Calculated properties

formula & space group & system & method & remark & result \\
\hline
an As dangling bond (backed by one As, one Ga and one In) with Se in place of the As near the interface of Al2O3 on As-terminated In0.5Ga0.5As(001) & - & 0.9 Å into the In0.5Ga0.5As from interface 1, the upper As-terminated (001) face of In0.5Ga0.5As against Al2O3 & r2SCAN meta-GGA & one site in one model; one charge is only metastable; the same calculation in HSE06 missed its lab check & thermodynamic charge transition level ε(0/-1) referenced to the In$_{0.5}$Ga$_{0.5}$As valence band maximum 0.55 eV \\
NH$_{3}$* → NH$_{2}$* + H* on EtCp-precovered Ru(10$\bar{1}$5) (1.8 EtCp/nm²) & - & 1.69 nm² cell & rev-vdW-DF2 & this method missed its lab check on clean surfaces' barriers; any barrier to entering the layer is left out & transition-state energy relative to the gas-phase reactant -0.14 eV \\
an extra Rh atom in amorphous silicon oxycarbide with 9% C and no H & - & charge -1, Fermi level at mid-gap, mean over cells' lowest sites & r²SCAN+rVV10 on r²SCAN geometries & not checked against measurements; the glass is a bond-switching model & dissolution energy relative to bulk Rh 3.09 eV; solution energy relative to a free rhodium atom -2.70 eV \\
wurtzite aluminium nitride & No. 186 & germanium at the aluminum position next to lithium at the aluminum position, charge 0, spin 1/2, about Cs symmetry, nucleus: N with 3 Al at 1.89 Å and 1 Li at 2.33 Å, with the most spin & HSE06 hybrid DFT & - & principal component of A(¹⁴N) with the smallest absolute value -13.5 MHz; ¹⁴N HFC principal value A$_{ii}$ (second largest in magnitude) -13.5 MHz; principal ¹⁴N hyperfine coupling constant of largest magnitude 91.4 MHz; core spin-polarisation contribution to the ¹⁴N Fermi contact term -34.5 MHz \\
amorphous oxide of Ga and Zn in the atomic ratio 1:2 & - & Ga atom (bonded to 4 O; 3.02 Å from the defect) at interstitial H (charge -1; as a hydroxyl; nearest metals Zn at 2.3 Å, Zn at 2.4 Å, Zn at 2.6 Å, Zn at 2.7 Å and Ga at 3.0 Å) & HSE06 on r²SCAN geometries & such values missed their lab check; a learned potential made the glass; metals trap two of the electrons, and in HSE06 such forms are almost never as stable as charge +1; includes a lasting rearrangement of the glass & C_Q(⁷¹Ga) 21.1 MHz \\
amorphous multicomponent oxide with In, Ga and Zn cations in a mole ratio of 1:4:1 & - & O atom (bonded to 1 In and 2 Ga at 1.83 to 2.13 Å), defect-free, quenched sample 6 & LAK on r²SCAN geometries & such values missed their lab check; a learned potential made the glass & ¹⁷O quadrupolar coupling constant C_Q 4.47 MHz \\
amorphous In-Zn oxide (In:Zn = 1:5) & - & Zn atom (neighbours O at 1.95, 1.96 and 2.03 Å; H at 1.68 Å; nearest metal Zn at 2.98 Å; 1.68 Å from the defect) at an O vacancy holding one H (charge +1; as H on metal; the missing O was bonded to 2 In and 2 Zn; nearest metals Zn at 1.9 Å, In at 2.2 Å, In at 2.4 Å, Zn at 2.7 Å and Zn at 3.6 Å) & LAK on r²SCAN geometries & such values missed their lab check; a learned potential made the glass & ⁶⁷Zn C_Q 13.4 MHz; quadrupolar asymmetry parameter η$_{Q}$ 0.61 \\
clean Ge(111)-2x2, adatom model & - & reaction SiF4(g) → SiF3* + F* (dissociative adsorption; SiF3 goes to the Ge rest atom and F to the Ge adatom) at an adatom and the nearest rest atom (bare Ge and bare Ge), 1.66 nm² cell & transition-state theory on r²SCAN+rVV10 & this method missed its lab check on barriers; a higher saddle may lie on the way & log rate (base 10, s⁻¹ per free site) with the gas at 1 Torr as the initial state, at 300 °C -2.1; log rate (base 10, s⁻¹ per free site) with the gas at 1 Torr as the initial state, at 400 °C -1.4; log rate (base 10, s⁻¹ per free site) with the gas at 1 Torr as the initial state, at 500 °C -0.9; log10 k$_{ads}$→TS (k in s⁻¹) at 300 °C 5.8; log10 k$_{ads}$→TS (k in s⁻¹) at 400 °C 6.7; log10 k$_{ads}$→TS (k in s⁻¹) at 500 °C 7.3 \\
amorphous Ga-Zn oxide (Ga:Zn = 2:1) & - & O atom (bonded to 3 Ga; to 4 Ga without the defect; 2.69 Å from the defect) at interstitial H (charge +1; as a hydroxyl; nearest metals Ga at 2.4 Å, Ga at 2.6 Å, Zn at 2.6 Å, Ga at 2.6 Å and Zn at 3.2 Å) & HSE06 on r²SCAN geometries & such values missed their lab check; a learned potential made the glass & ¹⁷O quadrupolar coupling constant C_Q 4.18 MHz \\
4H-SiC & P63mc & vanadium (V, which isn't a vacancy) on Si's site next to interstitial C, 4H polytype, charge 0, Cs symmetry, atom: the defect's C, with 1 C, 1 Si and 1 V as neighbours & r2SCAN meta-GGA & - & ω$_{E}$ (stiffest axis, all other atoms clamped) 1243 cm^-1; ν̃_E (intermediate-stiffness axis, all other atoms fixed) 734 cm^-1; Einstein wavenumber along the softest principal axis (all other atoms fixed) 435 cm^-1 \\
gas-phase ion-pair formation e⁻ + MoF5(hmds) → MoF4(hmds)⁺ + F⁻ + e⁻ & - & hmds: bis(trimethylsilyl)amido & r²SCAN-D4//ωB97X-D3(BJ) & not checked against measurements & 0 K thermochemical threshold energy 7.72 eV \\
the gas-phase ligand exchange HfH3I + SiH4 → HfH4 + SiH3I & - & - & collision-limit rate theory on CCSD(T)//ωB97X-D3(BJ) & not checked against measurements; no saddle was found, and the real rate may be far lower & upper-bound log₁₀[k$_{∞}$(100 °C)/(cm³ molec⁻¹ s⁻¹)] -28.6; upper-bound log₁₀[k$_{∞}$(200 °C)/(cm³ molec⁻¹ s⁻¹)] -24.6; upper-bound log₁₀[k$_{∞}$(300 °C)/(cm³ molec⁻¹ s⁻¹)] -21.9; upper-bound log₁₀[k$_{∞}$(400 °C)/(cm³ molec⁻¹ s⁻¹)] -20.0 \\